Calculated properties

PBEsol on HSE06 geometries predicts that a Be_Ga center in monoclinic gallium(III) oxide (charge 0, spin 1/2, on the Ga site with 4 O at a mean 1.84 Å, about Cs symmetry, nucleus: Ga with 6 O at 1.92 to 2.09 Å, 2.09 Å from the atom with the most spin, mean of 2 alike) has a ⁶⁹Ga quadrupole coupling constant of 16.0 MHz and an atomic spin population (Voronoi partitioning) of -0.006 electrons.
r2SCAN on HSE06 geometries gives the Mn_Ga-S_N complex in wurtzite gallium(III) nitride (charge +1, spin 2, about Cs symmetry, nucleus: Ga with 4 N at 1.94 to 1.98 Å, 3.13 Å from the atom with the most spin, mean of 2 alike) (remark: the sign means little, as η is near 1) a ⁶⁹Ga quadrupole coupling constant of 8.01 MHz.
r2SCAN on HSE06 geometries predicts that the Ga_Mg-Ga_Mg complex in cubic magnesia (MgO) [Fm-3m] (charge +1, spin 1/2, about C2v symmetry, nucleus: Ga with 6 O at 2.07 to 2.27 Å, part of the defect and with the most spin) (remark: this charge is never the stable one) has a ⁶⁹Ga quadrupole coupling constant of -0.97 MHz and an atomic spin population (Voronoi partitioning) of 0.362 electrons.